Simulation summary

Q: What does DFT (r2SCAN) give for ZnO (space group P6₃mc) (hexagonal wurtzite, (0001)[11̄00] shear superimposed on a constant hydrostatic tensile preload of 2 GPa, other stresses relaxed, stress and strain zeroed after preloading)?
A: The enthalpy per atom relative to the unsheared state at a shear strain of 1.4% is 0.3 meV/atom, the enthalpy per atom relative to the unsheared state at a shear strain of 3.5% is 1.8 meV/atom, the enthalpy per atom relative to the unsheared state at a shear strain of 7% is 7.3 meV/atom, the enthalpy per atom relative to the unsheared state at a shear strain of 10.5% is 16.1 meV/atom, the enthalpy per atom relative to the unsheared state at a shear strain of 14% is 28.2 meV/atom and the enthalpy per atom relative to the unsheared state at a shear strain of 17.5% is 43.2 meV/atom.

Task: estimate the DFT (r2SCAN) result for GaSb (space group F4̄3m) (stretched along [111] with all other stress components relaxed to a constant 8 GPa hydrostatic pressure, stress and strain in excess of their hydrostatic values).
Answer: strain enthalpy at 1% tensile strain 1.0 meV/atom, strain enthalpy at 2.5% tensile strain 6.2 meV/atom, strain enthalpy at 5% tensile strain 24.7 meV/atom, strain enthalpy at 7.5% tensile strain 54.6 meV/atom, strain enthalpy at 10% tensile strain 95.1 meV/atom and strain enthalpy at 12.5% tensile strain 144.6 meV/atom

Task: estimate the DFT (r2SCAN) result for InAs (space group F4̄3m) (uniaxial tension along [100] superimposed on a constant hydrostatic tensile stress of 2 GPa, other stress components relaxed, stress and strain relative to the hydrostatic state).
Answer: strain enthalpy at 30% tensile strain 404.8 meV/atom, strain enthalpy at 32.5% tensile strain 461.7 meV/atom, strain enthalpy at 35% tensile strain 518.5 meV/atom, strain enthalpy at 37.5% tensile strain 574.3 meV/atom and strain enthalpy at 40% tensile strain 627.3 meV/atom

Task: estimate the DFT (r2SCAN) result for NbN (space group Fm3̄m) (uniaxial tension along [111] superimposed on a constant hydrostatic tensile stress of 2 GPa, other stress components relaxed, stress and strain relative to the hydrostatic state) (remark: in r2SCAN the structure is unstable, or nearly so, even before it's strained).
Answer: strain enthalpy at 60% tensile strain 2102.4 meV/atom